formula, case, theory, remark, mean static electronic polarizability ⟨α⟩ [Å3]
gaseous Mo(dmae), name: (2-dimethylaminoethoxo)molybdenum, ωB97M-V without VV10//ωB97X-D3(BJ), not checked against measurements, 21.2
gaseous AlCl3(py), name: trichloro(pyridine)aluminium, ωB97M-V without VV10//ωB97X-D3(BJ), not checked against measurements, 18.8